First-principles data

| formula | symmetry | functional | result |
|---|---|---|---|
| trigonal AlLaSi₂ | No. 164 | DFT (PBEsol) | phonon-limited resistivity at 300 K 26.0 μΩ cm |
| zircon-type ScVO4 | I41/amd | DFT (PBEsol) | electronic permittivity 5.10; lowest optical vibration at Γ 99 cm⁻¹; highest vibration at Γ, with the longitudinal shift 957 cm⁻¹; width of negative permittivity between 770 and 1250 cm⁻¹ 140 cm⁻¹ |
| rhombohedral AsTeI | No. 160 | HSE06+D3 | static permittivity 37.7 |
| orthorhombic scandium oxybromide | No. 59 | r2SCAN with independent particles and HSE06's gap | electronic permittivity by independent particles 3.63; Abbe number 30.3; spread of the onset of absorption between polarisations 0.28 eV; absorption coefficient at 589 nm 0.00 per μm |
| orthorhombic Zn₂SrO₃ | No. 71 | r2SCAN meta-GGA | volume 12.3 Å³/atom |
| orthorhombic dilithium hydrogen phosphate | No. 31 | r2SCAN, of the electrons alone, at long wavelengths | refractive index 1.533; birefringence 0.045 |
| Ir3ZnGa2 | P4/mmm | r2SCAN meta-GGA | net moment 0.00 μB/atom |
| TaPb4Se2 | P-3m1 | r2SCAN+rVV10 | density 10.37 g/cm³; energy above competing phases 28 meV/atom; cohesive energy 4.15 eV/atom; states at Fermi level 0.52 per eV per atom |
| cubic BiPtLi | No. 216 | isotropic Eliashberg theory in PBEsol | superconducting temperature by isotropic Eliashberg theory 1.2 K |
| LiPbO(OH) | P4/nmm | HSE06 hybrid DFT | calculated least direct gap 2.93 eV |
| hexagonal ZrLaN₂ | No. 194 | r2SCAN+rVV10 | energy of formation -1.83 eV/atom |
| hexagonal rhodium monoboride | - | r2SCAN, for the best-conducting or the mean polarisation | photon energy at which transitions between bands give an ε2 of 1 for the best-conducting or the mean polarisation 0.76 eV; energy of the lowest plasmon for the best-conducting or the mean polarisation 22.55 eV |